Computed values

Crystal; Symmetry; Functional; Result
CuEuGe3; #107; r²SCAN; net magnetic moment μ 1.39 Bohr magnetons per atom
GePtO4; #109; GGA-PBEsol; lowest zone-center optical phonon frequency (negative if imaginary) -31.71 cm^-1